time-dependent r2SCAN run on MgOsB4 (space group Pbam) finished: main EELS peak energy (TDDFT) = 22.9 eV
DFT (r2SCAN) run on PbPtF8 (space group P1) finished: calculated bandgap energy = 1.54 eV
DFT (r2SCAN) run on orthorhombic Ga5GeP3S (space group C222_1) finished: ε_∞ = 10.03, frequency of the lowest Γ-point optical mode = 69 cm⁻¹, maximum phonon frequency ω_max at Γ (with NAC) = 384 cm⁻¹
r2SCAN+rVV10 run on ScHCl (space group R-3m) finished: calculated density = 2.95 g/cm^3, energy relative to the most stable decomposition products = -79 meV/atom, cohesive energy E_c = 4.23 eV atom⁻¹, Fermi-level density of states = 0.20 per eV per atom
DFT (r2SCAN) run on monoclinic NaAlF4 (space group C2) finished: formation energy per atom = -3.58 eV atom⁻¹
hybrid DFT (HSE06) run on rhombohedral CaB2S4 (space group R-3) finished: static dielectric constant ε_0 = 12.3
r2SCAN+rVV10, averaged at 300 K run on monoclinic In4N2S3 (space group C2/m) finished: avg. m_h* = 0.97 m_0
DFT-PBEsol run on hexagonal LaPdSb (space group P6_3mc) finished: mean linear thermal expansion coefficient at room temperature (full QHA, PBEsol) = 11.2 ppm/K, PBEsol percentage of the other modes' thermal expansion cancelled at room temperature by phonons that stiffen on expansion = 18 %
DFT-PBE run on Mo3Sb (space group Pm-3n) finished: net magnetic moment μ = 0.00 μ_B/atom
DFT (r2SCAN) run on monoclinic Li3ZnSbO5 (space group Cm) finished: formation energy per atom = -1.92 eV atom⁻¹
r2SCAN, from the optical spectrum run on tetragonal CaSc2GaC (space group P4/mmm) finished: Drude plasma frequency = 2.55 eV
DFT (r2SCAN) run on monoclinic NaCaTi2VSiO10 (space group C2) finished: piezoelectric d coefficient for hydrostatic loading = 25.7 pC/N, highest piezoelectric charge constant in shear = 42.0 pC/N, maximum thickness-shear electromechanical coupling coefficient k² = 18.2 %
hybrid DFT (HSE06) run on chalcopyrite AgAlSe2 (space group I-42d) finished: formation energy per atom = -0.77 eV atom⁻¹
DFT (r2SCAN) run on tetragonal NbFe2Ir5 (space group I4/mmm) finished: r.m.s. velocity on the Fermi surface = 3.09 10⁵ m/s
DFT (r2SCAN) run on L21 ScNi2Sn finished: calculated density = 7.80 g/cm^3, cohesive energy E_c = 4.68 eV atom⁻¹, Fermi-level density of states = 0.57 per eV per atom
r2SCAN+rVV10 run on TlTaI2Cl6 (space group P-1) finished: net magnetic moment μ = 0.00 μ_B/atom
DFT (r2SCAN) run on hexagonal ZrCuGa (space group P6_3/mmc) finished: formation energy per atom = -0.49 eV atom⁻¹
hybrid DFT (HSE06) run on LuBO3 (space group Cmcm) finished: calculated bandgap energy = 6.05 eV
r2SCAN+rVV10 run on tetragonal BeTeCl2 (space group I-4m2) finished: width of the transparency window above the lowest plasmon = 3.17 eV, spectral width of the hyperbolic region = 1.95 eV, CIELAB chroma = 2, perceptual lightness L* = 88, red–green coordinate a* = 0.00, color coordinate b* = -2
r2SCAN, averaged at 300 K run on monoclinic Na5NbO5 (space group C2/c) finished: avg. m_h* = 10.49 m_0
r2SCAN+rVV10 run on monoclinic AgGeBSe4 (space group Pc) finished: formation energy per atom = -0.21 eV atom⁻¹
DFT (r2SCAN) run on rhombohedral Rb2Cd2W3O12 (space group R3) (remark: without LO-TO splitting) finished: top zone-centre optical mode = 972 cm⁻¹
DFT (r2SCAN) run on tetragonal Li2Cd3PbBi4 (space group P4/mmm) finished: spectral width of the hyperbolic region = 0.00 eV, CIELAB chroma = 1, perceptual lightness L* = 95, red–green coordinate a* = -1, color coordinate b* = 1, minimum plasma frequency over polarization directions = 5.43 eV
hybrid DFT (HSE06) run on Mg2P2Se6 (space group R-3) finished: calculated lowest direct bandgap = 3.01 eV
DFT-PBEsol run on orthorhombic LaAl (space group Cmcm) finished: ρ_max/ρ_min over crystal directions = 2.30, phonon-limited electrical resistivity at room temperature in the lowest-resistivity direction = 36.32 uOhm cm, ρ(300 K) for 8 nm × 8 nm wire = 56.5 uOhm cm, Drude relaxation time at room temperature = 14.9 fs, PBEsol plasma energy = 2.55 eV, electron-phonon resistivity at 77 K in the Ziman approximation = 9.72 uOhm cm
DFT (r2SCAN) run on tetragonal ScHO (space group I4_1md) finished: ε_∞ = 3.90, min. optical phonon freq. = 155 cm⁻¹, maximum phonon frequency ω_max at Γ (with NAC) = 1616 cm⁻¹, highest principal index of refraction = 1.98, largest principal component of the Born dynamical charge on scandium = 3.87 e
DFT (r2SCAN) run on NaScF4 (space group Cc) finished: ε_∞ = 2.25, frequency of the lowest Γ-point optical mode = 82 cm⁻¹, maximum phonon frequency ω_max at Γ (with NAC) = 638 cm⁻¹, mean wavenumber of the polar vibrational modes = 159 cm⁻¹
phonons alone in r2SCAN, at 300 K run on rhombohedral LiPd2Cu (space group R-3m) finished: r2SCAN electron mean free path at room temperature = 25.9 nm
DD-RSH-CAM with spin-orbit coupling run on tetragonal BaCdSiTe4 (space group I-4) finished: calculated bandgap energy = 1.30 eV
DFT (r2SCAN) run on cubic antiperovskite Ca3AsN finished: static dielectric constant ε_0 = 31.4
r2SCAN+rVV10 run on tetragonal AgGaGeSe4 (space group I-4) finished: cell volume per atom = 24.8 Å³/atom
DFT (r2SCAN) run on chalcopyrite ZnSiP2 finished: cell volume per atom = 18.9 Å³/atom